Crystal; Space group; Case; Theory; Remark; Result
O vacancy plus added NH near the interface between amorphous La2O3 and the amorphous SiO2 beneath it; -; 0.5 Å from interface 1 on the amorphous La2O3 side; r2SCAN; "one site in one model; the glass itself may hold the carrier; the passivant doesn't stay bonded at the defect; an unsure charge correction; its depth differs with its charge; the same calculation in HSE06 missed its lab check"; ε(+3/0) − E_VBM, a-La2O3 0.89 eV
ZnInGaO4 (IGZO); R3m, rhombohedral; H substitutional on O (H_O), 1 × 10²⁰ cm⁻³ defects of charge +1 on oxygen sites surrounded by 1 Ga and 3 Zn, ordered structural model, phonon scattering by carriers ignored; PBEsol (partly with r²SCAN force constants) + T-matrix and Boltzmann transport; "the same calculation in r2SCAN missed its lab check on dopants that give free carriers; the defect's scattering is probably a little low; the real, disordered material conducts heat much less well"; phonon thermal conductivity parallel to the c-axis at T = 300 K 14.9 W/m-K
zinc-blende ZnS; F-43m; Ba on Zn's site; r²SCAN with HSE06 band edges; the host's gap may be too narrow; "(1+/0) thermodynamic transition level above the valence band edge 0.35 eV; donor ionization energy (1+/0) 3.03 eV"
monoclinic zirconium(IV) oxide; -; O-Nb pair (O_i–Nb_Zr), charge -2, spin 1/2, about C1 symmetry, nucleus: Zr with 8 O at 2.08 to 2.52 Å, 3.39 Å from the atom with the most spin; PBEsol on HSE06 geometries; not checked against measurements; ⁹¹Zr quadrupole coupling constant CQ 35.8 MHz
AuAl2 (gold dialuminide); Fm-3m, cubic; P bound to the Al vacancy; RPBE on rescaled r²SCAN geometries; "not checked against measurements; the lowest interstitial has a host atom off its site, which may take a high barrier to reach; in the undisturbed crystal it would dissolve less, bind to vacancies more strongly and perhaps move faster"; "log10 of the vacancy concentration per host atom required to trap 50% of the P at 100 °C -26.2; log10 of the vacancy concentration per host atom required to trap 50% of the P at 400 °C -14.3; log10 of the vacancy concentration per host atom required to trap 50% of the P at 800 °C -8.8"
thermal ALD of Ti5Si3 on Si/Ti-terminated Ti5Si3(0001) with the dosing sequence Ti(N(CH3)2)4 → SiHCl3 → H2; -; doses: 10 Pa for 2 s then 100 Pa for 10 s then 100 Pa for 10 s, with 5 s purges; a mean-field microkinetic model on rev-vdW-DF2 (worse than guessing on published processes); "this model missed its lab check; the model has no sink for the precursor's carbon, so any that stays limits growth; some by-products' volatility is assumed; no growth of Ti5Si3, with solid TiCl3 favoured; that may be false, as this functional puts deposition too far uphill"; "net growth per cycle of silicon at a deposition temperature of 100 °C 0.00 atoms/nm²; net growth per cycle of titanium at a deposition temperature of 100 °C 0.00 atoms/nm²"
SiH2I2 on Ni/Si-terminated NiSi(111) with preadsorbed Cp (1.9 nm⁻²); -; periodic surface cell of 1.54 square nanometres; optB88-vdW//rev-vdW-DF2; "the same calculation in rev-vdW-DF2 missed its lab check on clean surfaces; an adsorbed state may be short-lived; the clean surface's cell may differ in width; it binds differently on the clean surface"; shift in adsorption energy vs. the clean surface (positive if weaker) -0.03 eV
amorphous mixed oxide of indium, gallium and zinc in the atomic proportions 2:1:1; -; "O atom (bonded to 4 In; to 3 In without the defect; 3.00 Å from the defect) at an O vacancy holding one H (charge +1; as H on metal; the missing O was bonded to 3 In; nearest metals In at 1.9 Å, In at 2.1 Å, In at 2.3 Å, In at 3.1 Å and Ga at 3.3 Å)"; r2SCAN; "not checked against measurements; a learned potential made the glass; without the cell's charged background, about 0.2 eV higher per unit of positive charge; with the core hole its sign may differ"; "initial-state O 1s core-level binding energy shift relative to the O average in the defect-free film 0.45 eV; initial-state chemical shift of the O 1s XPS binding energy from the same atom's defect-free value 0.37 eV"
α-cristobalite SiO2(101) with 4.9 single silanols per nm²; -; "band of the Hf-O stretch of OH bonded to Hf (mixed with the bend of OH bonded to Hf; 2 modes per cell) at the reacting site after the step Hf-O-H* + Zr(NMe2)4 → Hf-O-Zr(NMe2)3* + HNMe2 (earlier: HfCl4 binds at O-H and loses Cl as HCl, then H2O replaces the grafted group's Cl with OH, releasing HCl (three times)), 1.6 nm² cell"; r²SCAN+rVV10; the product may have lower forms; "mean length of the bonds involved in the stretch 1.982 Å; Cartesian interatomic force constant along the bond 18.3 eV/Å²"
rutile titanium(IV) oxide; P42/mnm, tetragonal; Os substitutional on Ti (Os_Ti), overall spin moment 2 μB when the defect charge is 0, 1 μB when it is -1; HISS + one-dimensional multiphonon theory with HSE06 coupling; "depends on the cell's size; from an extrapolated curve; such values missed their lab check badly, and real capture can be far faster"; direct multiphonon electron capture cross-section at 300 K, charge state 0 3.3e-17 cm²
reaction RuO(chd)* → Ru(chd)* + O* on Ru(10-15) precovered with 11.8 O per nm²; -; 1.35 nm² cell, chd: 1,3-cyclohexadiene; r²SCAN+rVV10//rev-vdW-DF2; "the same calculation in rev-vdW-DF2 missed its lab check on clean surfaces' barriers; the layer rearranges into a higher form than its reference, and a lower one may exist; the search may have missed a lower arrangement of the layer; it binds differently on the clean surface"; difference in gas-referenced transition-state energy between the covered and clean surfaces (covered − clean) 2.84 eV
ZnO(10-10) (wurtzite), bare then modified, O ⟶ 2 F at 0.7 nm⁻²; -; recoil ejection of Zn from the surface, surface-normal outward recoil, Zn with 2 Zn-O / 2 Zn-F bonds to the surface, 1.36 Å below the topmost atom, lateral cell 1.34 nm², 0 K; r2SCAN; on a coarse k-mesh that may miss the band edges; computed pre-recoil slab bandgap 1.26 eV
bare buckled-dimer Si(100)-p(2×2) surface; -; "band of the umbrella of CH3 bonded to N (mixed with the antisymmetric deformation of CH3 bonded to N; 6 modes per cell) at the reacting site after the step HfCp(NMe2)3 → Hf(C5H5)(NMe2)2* + NMe2*, slab model with a cell area of 1.2 nm²"; PBEsol; "not checked against measurements; the product may have lower forms"; IR intensity per cell with the field normal to the surface 6.3 km/mol
initially bare Al(100), then modified (added F: 3.1 per nm²); -; recoil ejection of AlF from the surface, kick along the outward normal to the group AlF as a whole with ligands that it shared with its neighbours, which has 7 Al-Al and 1 F-Al bonds to the surface and whose Al lies 3.82 Å below the highest atom, 1.27 nm² cell at 0 K, one trajectory after a recoil of 5.907 eV, the departing fragment being the kicked atoms with any ligands that hung on them, less any that have broken away; r²SCAN molecular dynamics; -; "surface-normal kinetic energy of the escaping fragment at 10.33 fs 5.16 eV; surface-normal kinetic energy of the escaping fragment at 21.96 fs 3.90 eV; surface-normal kinetic energy of the escaping fragment at 37.23 fs 2.60 eV; surface-normal kinetic energy of the escaping fragment at 53.97 fs 1.63 eV; surface-normal kinetic energy of the escaping fragment at 76.66 fs 0.60 eV; surface-normal kinetic energy of the escaping fragment at 115.89 fs 0.41 eV"
amorphous mixed oxide of indium, gallium and zinc in the atomic proportions 10:1:1; -; "O atom (bonded to 2 In and 1 Ga; 3.32 Å from the defect) at an O vacancy (charge +2; the missing O was bonded to 2 In and 1 Zn; nearest metals Zn at 1.9 Å, In at 2.2 Å, In at 2.3 Å, In at 3.2 Å and In at 3.5 Å)"; r2SCAN; "such values missed their lab check; a learned potential made the glass"; "¹⁷O NMR quadrupolar coupling parameter C_Q 4.13 MHz; asymmetry ηQ of the quadrupole coupling tensor 0.37"
surface reaction SiH2I2* → SiHI2* + H* on silicon-terminated Mo3Si(110) precovered with 3.7 N(CH3)2/nm²; -; periodic surface cell of 1.35 square nanometres; rev-vdW-DF2; "the layer rearranges into a higher form than its reference, and a lower one may exist; the search may have missed a lower arrangement of the layer"; "d(Si–H) at the transition state for the bond being cleaved 2.07 Å; absolute value of the transition-state imaginary frequency, frozen slab 391 cm-1; total net Bader charge of the adsorbed species in the TS geometry -0.62 e; ZPVE correction to the forward barrier height -0.03 eV"
bare Ta(110); -; "N atom (bonded to 2 C and Si, and to Ta of the surface; one of 2 alike) of intact adsorbed SiMe2(NMe2)2, coverage 0.81 per nm²"; PBEsol ΔSCF on r²SCAN+rVV10 geometries; "not checked against measurements; at best metastable, as a reacted form is lower"; EB(N 1s) + Φ(adsorbate-free surface) − EB(N 1s, N bonded to 2 C and Si in SiMe2(NMe2)2 gas) 1.14 eV
Mo-O bond breaking by HCl(aq) in MoO3 modeled as a MoO2(OH)-OMoO2OH cluster; -; route starting with metal binding of the new group, in 1 M pre-associated etchant with 3 extra explicit solvent waters; B3LYP-D4/C-PCM; "this method missed its lab check; the metal has fewer neighbors than in many solids, so may react far more easily than its film; the metal may hold too few waters; ωB97M-V's barriers on metals are below measured ones; forms with a further bridge, which can be much lower, were left out"; increase in Gibbs energy at 25 °C across the pair of points setting the barrier in ωB97M-V 52.3 kJ mol⁻¹
a free-standing (011) film of 8 cation layers cut from polar orthorhombic (Pca21) HfO2; -; polar axis c, with 1 H2O taken up on each face and 1 × (H⁺ taken off on the positive face and H⁺ added on the negative face) per 37 Å² cell; one-shot HSE06 on r²SCAN+rVV10 orbitals and geometries; "not checked against measurements; the bare film is only metastable"; ΔE_ads per cell for H2O on the clean film (negative for exothermic adsorption) -4.239 eV
AlN(10-10) fully covered with Al-OH and N-H groups (one OH per top Al, one H per top N); -; Si atom (bonded to 4 Cl, and to 2 O of the surface) of intact adsorbed SiCl4, adsorption density 1.08 nm⁻²; HSE06 ΔSCF on r²SCAN+rVV10 geometries; "not checked against measurements; the surface is metastable, as it has a lower form; at best metastable, as a reacted form is lower"; shift in Si 2p3/2 core ionisation energy relative to silicon attached to 4 Cl in SiCl4 gas -2.13 eV
hexagonal lanthanum sesquioxide; P-3m1, trigonal; Ge-Ge pair (Ge_La–Ge_La), most stable geometry for each charge state; DD-r²SCAN; "its two charges lie on unlike sites or axes; not checked against measurements"; "(0/2−) thermodynamic transition level above the valence band edge 4.15 eV; pressure coefficient of ε(0/-2) − EV 51 meV/GPa; rate of change with pressure of EC − ET for the (0/-2) level -48 meV/GPa"
TiN (titanium(III) nitride); Fm-3m, cubic; hafnium impurity atoms dissolved, element-rich limits at μi = μi(pure element) or where a vacancy formation energy reaches zero, other compounds neglected; PBEsol on r²SCAN geometries; the same calculation in r2SCAN missed its lab check; "activation energy for Ti-vacancy-mediated diffusion at equilibrium under Ti-rich conditions, referenced to the most stable site 7.17 eV; equilibrium Ea for Ti-vacancy-assisted diffusion from the ground-state site, N-rich 4.63 eV"
gas-phase dissociation Pd(MeCp)(allyl) → Pd(allyl) + MeCp; -; -; B2GP-PLYP-D3(BJ)//ωB97X-D3(BJ); not checked against measurements; bond dissociation energy at 0 K 3.43 eV
HfSiO4; I41/amd; W on Si's site; r²SCAN with HSE06 band edges; -; "zero-phonon line energy E_ZPL for capture of an electron by the defect with charge +2 3.86 eV; lattice reorganization energy λ (e⁻ capture, initial q = +2) 1.28 eV; mean phonon energy of the q → q − 1 electron-capture transition with q = +2 84 meV; lower bound on the electron–phonon coupling strength (Huang–Rhys S) for electron capture at defect charge +2 15.2; classical ΔEb for nonradiative electron capture at charge +2 1.31 eV; luminescence band width at 300 K for capture of an electron by the defect with charge +2 0.80 eV"
amorphous In-Ga-Zn oxide (In:Ga:Zn = 1:3:6); -; "10 O atoms (those within 4 Å of the defect) at an O vacancy (charge +2; the missing O was bonded to 3 In and 1 Zn; nearest metals Zn at 2.4 Å, In at 2.4 Å, In at 2.5 Å, In at 2.7 Å and In at 2.9 Å)"; r2SCAN; "not checked against measurements; a learned potential made the glass; includes a lasting rearrangement of the glass; without the cell's charged background, about 0.2 eV higher per unit of positive charge"; average initial-state O 1s BE shift vs. the same atoms in the defect-free cell 0.04 eV
reconstruction of the clean β-phase Si3N4 (0001) face, after HF adsorption (9.3 molecules nm⁻²); -; in-plane supercell area: 1.50 nm2; r²SCAN+rVV10; "a rebuilt layer, which a real surface needn't reach; from a provisional projection"; "initial mean ICOHP of intact N–Si backbonds, surface N later bonded to 1 added H -8.32 eV; post-modification mean ICOHP of surviving back bonds to Si at surface N bonded to 1 added H -8.68 eV"
SiH3-SiH3 as a silicon cluster model, Si-Si bond oxidized by HO2⁻(aq); -; 1 extra explicit H2O, etchant concentration 1 mol/L, multi-step oxidative route; ωB97M-V/SMD//B3LYP-D4; "this method missed its lab check; the change with temperature is unreliable; with so few waters the barrier may be far off"; "free energy of activation ΔG_act (80 °C, max. rise from reactants or any prior minimum) 45.5 kJ mol⁻¹; lg(k/s⁻¹) per bond from Eyring theory at 80 °C and c(etchant) = 1 mol/L 6.1"
Ge(100)-(2×1), with one OH and one H on each dimer, and every OH on the same side of the row; -; "surface O atom (bonded to Ge, and to Sn of the adsorbate; level with the adsorbate-free surface's top heavy atom) beside the adsorbed product of the step O-H* + Sn(NMe2)4 → O-Sn(NMe2)3* + HNMe2, coverage 0.78 per nm²"; r²SCAN+rVV10; the product may have lower forms; "O-Ge bond distance 1.77 Å; bond length between surface O and adsorbate Sn 1.96 Å"
Si–N bond-breaking reaction between OH⁻ and a cluster mimicking silicon nitride (Si(OH)3-NHSiH3) under aqueous conditions; -; 1 explicit waters beyond the reactants, c(etchant) = 1 mol/L, associative; ωB97M-V/SMD//B3LYP-D4; "this method missed its lab check; with so few waters the separated reactants lie too high, so the etchant seems too reactive"; "relative Gibbs energy of the pre-reactive complex (25 °C, separated reactants as zero) -24.7 kJ mol⁻¹; ΔG‡(TS1) vs. separated reactants (Si–O formation + H transfer, 25 °C) 25.6 kJ mol⁻¹; Gibbs free energy at 25 °C of adduct intermediate Int1 referenced to the infinitely separated reactants -14.5 kJ mol⁻¹; ΔG of TS2 vs. separated reactants (H transfer, 25 °C) 26.8 kJ mol⁻¹; relative Gibbs energy of the adduct INT2 (25 °C, separated reactants as zero) 22.5 kJ mol⁻¹; product-complex free energy at 25 °C, referenced to the free reactants -50.4 kJ mol⁻¹"
Mo(110)–amorphous SiO2–Mo(110) junction with O added at an areal density of 1.8 nm⁻²; -; "Mo atom (bonded to 1 C at 2.20 Å, 1 Si at 2.58 Å and 8 Mo at 2.58 to 3.19 Å; bonded to the added C; in the electrode's outer plane) at C on O's site (1.4 Å outside the electrode's outer plane) in a stack"; r²SCAN ΔSCF; "atoms' shifts narrowly missed their lab check; one small model of the interface; the stack has a lower, rebuilt form"; ΔBE (Mo 3d, same atom, with defect minus without) -0.24 eV
loss of one F atom from adsorbed MoO2F2 to the Mo(110) surface, leaving MoO2F* and F*, at a boron precoverage of 23.2 atoms per nm²; -; periodic surface cell of 1.12 square nanometres; harmonic transition-state theory on rev-vdW-DF2; "this method missed its lab check on clean surfaces' barriers; the barrier may be far too high, as the path may not begin at the reactant's lowest pose; the barrier may be far too high, as the top wasn't joined to the reactant; no saddle, as the path falls straight to the products; may be too fast, as any rise to the separated fragments isn't counted"; log10 of the fraction of gas-phase collisions with the surface that lead to reaction at 300 °C 0.0
transition state of the gas-phase ligand exchange Hf(N(CH3)2)3Cp + AlH3 → HfH(N(CH3)2)3 + AlH2Cp; -; singlet PES, step 1/2; ωB97X-D3(BJ); -; "imaginary frequency magnitude 68 cm-1; r_Hf–Al (extra reactant–reactant bond) 3.26 Å; Mayer bond index of the additional Hf–Al bond joining the two reactants 0.20; Hirshfeld charge of the first reactant fragment 0.18 e"